A Ga atom (bonded to 5 O at 1.86 to 2.04 Å) in a-GaZnO (Ga:Zn = 5:1) (quenched structure 3, no defects) was studied in r2SCAN with semicore states (remark: such values missed their lab check; a learned potential made the glass), where its ⁷¹Ga C_Q equals 20.1 MHz. Within LAK on r2SCAN geometries, a Ga atom (bonded to 4 O; 3.17 Å from the defect) at an O vacancy (charge 0; the missing O was bonded to 3 Ga; nearest metals Ga at 1.4 Å, Ga at 1.6 Å, Ga at 2.8 Å, Ga at 3.2 Å and Ga at 3.4 Å) in a-InGaO (In:Ga = 1:5) (remark: such values missed their lab check; a learned potential made the glass) is found to have a ⁷¹Ga C_Q of -16.9 MHz. A Ga atom (bonded to 4 O; 2.51 Å from the defect) at interstitial H (charge -1; as a hydroxyl; nearest metals Ga at 2.5 Å, Ga at 2.5 Å, Ga at 2.7 Å, Ga at 2.9 Å and Ga at 3.1 Å) in amorphous Ga2O3 was studied in HSE06 on r2SCAN geometries (remark: such values missed their lab check; a learned potential made the glass; metals trap two of the electrons), where its ⁷¹Ga C_Q equals 20.9 MHz. Within r2SCAN with semicore states, a Ga atom (bonded to 5 O at 1.85 to 2.05 Å) in amorphous In-Ga oxide (In:Ga = 1:2) (defect-free, quenched sample 6) (remark: such values missed their lab check; a learned potential made the glass) is found to have a ⁷¹Ga C_Q of 13.7 MHz. A Ga atom (bonded to 5 O; to 4 O without the defect; 3.55 Å from the defect) at an O vacancy holding two H (charge 0; as two H on metals; the missing O was bonded to 2 Ga and 1 Zn; nearest metals Ga at 2.0 Å, Zn at 2.0 Å, Ga at 2.3 Å, Ga at 3.2 Å and Ga at 3.2 Å) in a-GaZnO (Ga:Zn = 2:1) was studied in HSE06 on r2SCAN geometries (remark: such values missed their lab check; a learned potential made the glass), where its ⁷¹Ga C_Q equals -20.5 MHz. Within DFT-r2SCAN, a Ga atom (bonded to 4 O; 3.68 Å from the defect) at an O vacancy (charge +2; the missing O was bonded to 2 Ga and 1 Zn; nearest metals Ga at 3.0 Å, Zn at 3.0 Å, Ga at 3.0 Å, Ga at 3.0 Å and Ga at 3.7 Å) in a-GaZnO (Ga:Zn = 1:1) (remark: such values missed their lab check; a learned potential made the glass; includes a lasting rearrangement of the glass) is found to have a ⁷¹Ga C_Q of -16.4 MHz and an asymmetry parameter η of the electric field gradient tensor of 0.28.